Calculations on the reaction O-Hf(C5H5)(NMe2)2* + OH → O-Hf(C5H5)(NMe2)(OH)* + NMe2 (ligand's substitution by a radical; following O-H* + HfCp(NMe2)3 → O-Hf(C5H5)(NMe2)2* + HNMe2; the grafted Hf is bonded to two O of the surface) on hydroxylated m-HfO2(-111) with 2.3 terminal and 2.3 bridging OH groups per nm² (1.31 nm² surface cell) with r2SCAN+rVV10 yield a difference in zero-point energy between the separated products and the separated reactants (products minus reactants) of -0.02 eV.
Calculations on the reaction AsH2C(CH3)3(g) → AsHC(CH3)3* + H* (dissociative adsorption; AsHC(CH3)3 goes to the Si atom and H to the Ge atom) at neighbouring atoms of two dimers in one row (bare Si and bare Ge) on clean silicon (001) surface with a 2×1 reconstruction (2.36 nm² surface cell) with r2SCAN+rVV10 (remark: a state with two lone dangling bonds may have a lower, spin-polarized form) yield a ZPE contribution to the overall reaction energy, from the separated reactants to the product of 0.01 eV.
Calculations on the reaction N-SiH2I* + H → N-SiHI* + H2 (hydrogen abstraction by a radical; following N-H* + SiH2I2 → N-SiH2I* + HI; the grafted Si is bonded to one NH of the surface) on β-Si3N4(0001) with 6.0 NH2 and 6.0 NH per nm² (1.50 nm² cell) with r2SCAN+rVV10 yield a ΔZPVE from isolated reactants to isolated products of 0.02 eV.
Calculations on the reaction In-O + H2O → In-OH + H-O of one molecule with one In-O bond in non-crystalline In2O3 (one bond chosen for a low-lying TS, d(In–O) = 2.02 Å, ∠In–O–In = 98° and 138° from this bond, 6 O on the attacked In, 3 In on the leaving O) with r2SCAN+rVV10 (remark: a learned potential made the glass; other bonds change too; the attacked bond doesn't fully break) yield a ΔZPE of reaction (vs. free molecule + bare glass) of 0.06 eV.
Calculations on the reaction Br* + H* → HBr(g) (recombinative desorption) at the two atoms of one dimer (Ge-Br and Ge-H) on H-terminated Ge(001)-(2×1) except at the reaction site (2.56 nm² surface cell) with r2SCAN+rVV10 yield a zero-point energy correction to the reaction energy to the separated products of -0.07 eV.
Calculations on the etch step (*Si)2SiF2 + H(g) → (*Si)SiHF2 + *Si• (H• breaking the Si-Si back bond; once the site has reacted with 1 F2) on Si(111), with one F on each top Si atom (1.15 nm² cell) with r2SCAN+rVV10 (remark: an adsorbed atom starts beneath the surface) yield a ZPE(product) − ZPE(separated reactants) of 0.21 eV.
With r2SCAN+rVV10, we obtain for the etch step *GaCl + Cl2(g) → *GaCl-Cl + Cl (on 1 N) (Cl2 splitting its Cl-Cl bond; once the site has reacted with 1 Cl2) on bare GaN(10-10) (0.99 nm² cell) (remark: other bonds change too; the product is barely a minimum; the product isn't quite the equation's) a ZPE(product) − ZPE(separated reactants) of 0.03 eV.
With r2SCAN+rVV10, we obtain for the reaction Zr-O + HCl → Zr-Cl + H-O of one molecule with one Zr-O bond in amorphous ZrO2 (at one 1.94 Å bond picked for a low transition state and for a low product, with the attacked Zr bonded to 6 O, and the leaving O to 2 Zr at an angle of 150° to the bond) (remark: a learned potential made the glass; other bonds change too; the molecule falls apart with no barrier; includes a lasting rearrangement of the glass) a ΔZPE of reaction (vs. free molecule + bare glass) of 0.17 eV.